At the r2SCAN+rVV10 level, a surface Pt atom (bonded to 9 Pt, and to O of the adsorbate; 0.1 Å above the adsorbate-free surface's top heavy atom) beside the adsorbed product of the step AlMe2(OiPr) → AlMe(OiPr)* + Me* on bare Pt(111) (coverage 0.94 per nm²) (remark: the program warned about the relaxation's electronic state; the product may have lower forms) shows a Pt-Pt bond length (min) of 2.77 Å, an upper end of the Pt–Pt bond-length range of 2.87 Å and a Pt–O bond length to the adsorbate of 2.21 Å.